Within r²SCAN+U, K2Cu3Ge4SiO14 (space group P-1) is found to have a maximum magnetic moment on an individual atom of 0.71 Bohr magnetons, a magnetization of 0.00 T and a ferromagnetic stabilization energy relative to the lowest competing magnetic order of -1 meV per magnetic atom.
Within linear response in r²SCAN, trigonal Dy<sub>3</sub>P<sub>2</sub>Se (space group P-3m1) is found to have an electron-phonon coupling strength of 0.18.
Within PBEsol, Co5Rh (space group Cm) is found to have a V/N of 11.0 Å³ per atom.
Within HSE06, on the structure from r²SCAN+U, BaCo2(PO4)2·H2O (space group C2) is found to have an electronic contribution to the dielectric constant of 2.85.
Within HSE06, Tl2CeCu2Se4 (space group C2/m) is found to have a heat of formation of -0.86 eV atom⁻¹.
Within phonons alone in r²SCAN, at 300 K, BaRhCd (space group Pnma) is found to have a mean free path of conduction electrons at 300 K with the r2SCAN meta-GGA of 7.0 nm.
monoclinic Cu<sub>5</sub>SnO<sub>4</sub>(BO<sub>3</sub>)<sub>2</sub> (space group P2<sub>1</sub>/c) was studied in r²SCAN+U (remark: without scattering by spins), where its orientation-averaged κ<sub>ph</sub> at 300 K with all elements monoisotopic (Boltzmann transport, r2SCAN with a Hubbard U correction) equals 4.01 W m⁻¹ K⁻¹.
Within r²SCAN+rVV10, rhombohedral SnAs<sub>2</sub>S<sub>6</sub> (space group R3) is found to have a bulk modulus B<sub>0</sub> of 22 GPa.
rhombohedral AlGeSe (space group R-3m) was studied in r²SCAN+rVV10, where its modulus of rigidity equals 23 GPa and its Young's modulus equals 57 GPa.
Within Boltzmann equation in r²SCAN+rVV10, monoclinic Mg<sub>2</sub>ZnTe<sub>3</sub> (space group Cc) is found to have a ratio of largest to smallest principal lattice thermal conductivity at 300 K from the phonon Boltzmann equation at the r²SCAN level of 1.14, a lowest directional κ<sub>L</sub> at 300 K (r2SCAN, phonon BTE) of 9.39 W m⁻¹ K⁻¹, an average frequency-normalised phonon linewidth at 300 K (Boltzmann transport, r2SCAN) of 0.94 % and a r²SCAN+rVV10 κ<sub>l</sub>,avg at T = 300 K of 9.97 W m⁻¹ K⁻¹.
The (11-1) surface of SrLaMgSbO6 (space group Pc) was studied in r2SCAN (remark: may be polar), where its specific surface energy equals 1.51 J/m2.
Within r²SCAN+U, monoclinic Mn<sub>2</sub>Sn<sub>3</sub>O<sub>8</sub> (space group C2/m) is found to have a r2SCAN+U BTE phonon MFP at 50% thermal conductivity accumulation at 300 K of 84.5 nm and a Γ<sub>4ph</sub>/Γ<sub>total</sub> of heat-carrying phonons at 300 K (r2SCAN+U, BTE) of 5.1 %.